Simulation summary

Within RPBE, cubic CeO₂ (+3% shear strain between [110] and [001]) is found to have a total energy per atom referenced to zero strain of 1.642 meV/atom and a shear stress of 1.231 GPa.
trigonal Te (space group P3121) (+1.6% biaxial strain in the (0001) plane) was studied in PBE+D3(BJ), where its lowest zone-centre optic mode frequency (negative when imaginary) equals 82.40 1/cm.